DFT results

Q: What does r²SCAN give for Si: the Si(001) surface with 1 N and 1 H added, and 3 Si removed, structure 040bfa?
A: The ΔE vs. initial structure is -0.94 eV.